Computed values

cubic nickel in Fm-3m, #225, Ni-site Nb impurity at the edge dislocation (b = 1/2⟨110⟩), b = 1/2⟨110⟩, ξ ∥ ⟨112⟩, (111) glide plane, defect repeated periodically every 8.7 Å along the line
functional: RPBE
distance from Nb to its nearest atom (in the bulk): 2.55 Å
Löwdin charge of Nb (in the bulk): -0.12 e
Hirshfeld moment of Nb (in the bulk): 0.21 μB

cubic aluminum in Fm-3m, #225, substitutional Nb on the Al site at the 1/2⟨110⟩ 60° dislocation, b = 1/2⟨110⟩, ξ ∥ ⟨110⟩, (111) glide plane, defect repeated periodically every 8.5 Å along the line
functional: GGA-PBEsol
distance from Nb to its nearest atom (in the bulk): 2.81 Å
Löwdin charge of Nb (in the bulk): 0.10 e